Calculated properties

[r2SCAN] Hf2ZrNi4Sb4 in I-42m: largest longitudinal e = 0.02 C/m², largest longitudinal d = 0.1 pC/N, largest shear d = 0.6 pC/N, size of hydrostatic d = 0.0 pC/N, largest longitudinal g = 0.7 mV m/N, largest thickness coupling k2 = 0.0 %
[r2SCAN+rVV10 and r2SCAN] HgAsP in P3m1: largest longitudinal e = 0.13 C/m², size of hydrostatic d = 3.2 pC/N, largest longitudinal g = 81.7 mV m/N, largest thickness coupling k2 = 0.6 %, largest shear thickness coupling k2 = 0.9 %, largest clamped film e31f = 0.16 C/m²
[r2SCAN] TiFeRuSi in F-43m: largest longitudinal e = 0.02 C/m², largest longitudinal d = 0.1 pC/N, largest shear d = 0.2 pC/N, size of hydrostatic d = 0.0 pC/N, largest longitudinal g = 0.2 mV m/N, largest thickness coupling k2 = 0.0 %
[r2SCAN+rVV10 and r2SCAN] CaHPO4·2H2O in Cc: largest longitudinal e = 0.43 C/m², largest longitudinal d = 5.4 pC/N, largest shear d = 7.9 pC/N, size of hydrostatic d = 3.8 pC/N, largest longitudinal g = 95.8 mV m/N, largest thickness coupling k2 = 3.7 %